Calculated properties

Formula & Symmetry & Theory & Result \\
\hline
CoAlF5 & Immm & r2SCAN+U & unsigned quadrupole coupling constant (QCC) of Al 2.06 MHz; highest pure quadrupole resonance frequency of aluminum 0.618 MHz \\
Ba2Pt4AuAs3 & P-4m2 & r²SCAN & unsigned quadrupole coupling constant (QCC) of Au 128 MHz; highest pure quadrupole resonance frequency of gold 63.9 MHz \\
Ca2GaBiSb & Pmmn & r2SCAN+rVV10 & unsigned quadrupole coupling constant (QCC) of Bi 527 MHz; highest pure quadrupole resonance frequency of bismuth 87.7 MHz; V$_{zz}$(Sb) 28.3 ×10²¹ V/m²; quadrupole asymmetry parameter for antimony 0.18; unsigned quadrupole coupling constant (QCC) of Sb 371 MHz; highest pure quadrupole resonance frequency of antimony 111 MHz \\
MnIr3 & P63/mmc & r²SCAN & unsigned quadrupole coupling constant (QCC) of Ir 84.9 MHz; highest pure quadrupole resonance frequency of iridium 43.9 MHz \\
AuMoV$_{14}$ & P4/mmm & r²SCAN & unsigned quadrupole coupling constant (QCC) of Au 25.6 MHz; highest pure quadrupole resonance frequency of gold 13.7 MHz \\
Au$_2$Ca & Imma & r²SCAN & unsigned quadrupole coupling constant (QCC) of Au 260 MHz; highest pure quadrupole resonance frequency of gold 131 MHz \\
Ir$_3$NiMg$_2$Ge$_4$ & P-4m2 & r²SCAN & unsigned quadrupole coupling constant (QCC) of Ni 0.612 MHz; highest pure quadrupole resonance frequency of nickel 0.306 MHz \\
IrNi$_3$La$_2$Ge$_4$ & P-4m2 & r²SCAN & unsigned quadrupole coupling constant (QCC) of Ir 144 MHz; highest pure quadrupole resonance frequency of iridium 71.8 MHz \\
Au$_4$Lu & I4/m & r²SCAN & unsigned quadrupole coupling constant (QCC) of Au 101 MHz; highest pure quadrupole resonance frequency of gold 54.6 MHz \\
AuGd$_4$LiO$_8$ & Cmmm & r²SCAN & unsigned quadrupole coupling constant (QCC) of Au 360 MHz; highest pure quadrupole resonance frequency of gold 180 MHz \\
IrRh$_6$V & P4/mmm & r²SCAN & unsigned quadrupole coupling constant (QCC) of Ir 87.2 MHz; highest pure quadrupole resonance frequency of iridium 43.6 MHz \\
AlCaSr & Cmcm & r²SCAN & unsigned quadrupole coupling constant (QCC) of Ca 1.54 MHz; highest pure quadrupole resonance frequency of calcium 0.326 MHz; V$_{zz}$(Al) -1.12 ×10²¹ V/m²; quadrupole asymmetry parameter for aluminum 0.23; unsigned quadrupole coupling constant (QCC) of Al 3.98 MHz; highest pure quadrupole resonance frequency of aluminum 1.18 MHz \\